Calculated properties

an optimally tuned hybrid (PBE-based, with a spin-orbit correction) run on chalcopyrite AgGaSe2 finished: computed energy difference ΔEg between the smallest direct and fundamental band gaps using the optimally tuned (OT) hybrid = 0.00 eV
an optimally tuned hybrid (PBE-based, with a spin-orbit correction) run on 1T-HfSe2 finished: computed energy difference ΔEg between the smallest direct and fundamental band gaps using the optimally tuned (OT) hybrid = 1.04 eV
an optimally tuned hybrid (PBE-based, with a spin-orbit correction) run on AgAlHg2Se4 [I-42m] finished: computed energy difference ΔEg between the smallest direct and fundamental band gaps using the optimally tuned (OT) hybrid = 0.00 eV
an optimally tuned hybrid (PBE-based, with a spin-orbit correction) run on BiCaLaO6Sr [Pc] finished: computed energy difference ΔEg between the smallest direct and fundamental band gaps using the optimally tuned (OT) hybrid = 0.21 eV
an optimally tuned hybrid (PBE-based, with a spin-orbit correction) run on orthorhombic Cu2S4SiZn finished: computed energy difference ΔEg between the smallest direct and fundamental band gaps using the optimally tuned (OT) hybrid = 0.00 eV
an optimally tuned hybrid (PBE-based, with a spin-orbit correction) run on AsAuK2S4 [P21/m] finished: computed energy difference ΔEg between the smallest direct and fundamental band gaps using the optimally tuned (OT) hybrid = 0.00 eV
an optimally tuned hybrid (PBE-based) run on Sc2TiO5 [Cmc21] finished: computed energy difference ΔEg between the smallest direct and fundamental band gaps using the optimally tuned (OT) hybrid = 0.04 eV, tuned fraction of short-range exact exchange = 24.5 %, spread of the Wannier function used for tuning = 1.08 Å²
an optimally tuned hybrid (PBE-based) run on BeMgP4Si2 [C2] finished: computed energy difference ΔEg between the smallest direct and fundamental band gaps using the optimally tuned (OT) hybrid = 0.00 eV, tuned fraction of short-range exact exchange = 25.1 %, spread of the Wannier function used for tuning = 2.77 Å²
an optimally tuned hybrid (PBE-based, with a spin-orbit correction) run on CuK3S2 [R-3c] finished: computed energy difference ΔEg between the smallest direct and fundamental band gaps using the optimally tuned (OT) hybrid = 0.10 eV
an optimally tuned hybrid (PBE-based, with a spin-orbit correction) run on GeLiO4Sc [Pnma] finished: computed energy difference ΔEg between the smallest direct and fundamental band gaps using the optimally tuned (OT) hybrid = 0.00 eV
an optimally tuned hybrid (PBE-based, with a spin-orbit correction) run on O4PbSr2 [Pbam] finished: computed energy difference ΔEg between the smallest direct and fundamental band gaps using the optimally tuned (OT) hybrid = 0.19 eV
an optimally tuned hybrid (PBE-based, with a spin-orbit correction) run on Ag2ZnSnS4 [I-42m] finished: computed energy difference ΔEg between the smallest direct and fundamental band gaps using the optimally tuned (OT) hybrid = 0.00 eV
an optimally tuned hybrid (PBE-based, with a spin-orbit correction) run on Ca3MgTe4 [Cmmm] finished: computed energy difference ΔEg between the smallest direct and fundamental band gaps using the optimally tuned (OT) hybrid = 0.21 eV
an optimally tuned hybrid (PBE-based, with a spin-orbit correction) run on ThTa2O7 [C2/m] finished: computed energy difference ΔEg between the smallest direct and fundamental band gaps using the optimally tuned (OT) hybrid = 0.00 eV
an optimally tuned hybrid (PBE-based, with a spin-orbit correction) run on B3LiN6Sr4 [Im-3m] finished: computed energy difference ΔEg between the smallest direct and fundamental band gaps using the optimally tuned (OT) hybrid = 0.99 eV
an optimally tuned hybrid (PBE-based, with a spin-orbit correction) run on O3PdSe [C2/m] finished: computed energy difference ΔEg between the smallest direct and fundamental band gaps using the optimally tuned (OT) hybrid = 0.00 eV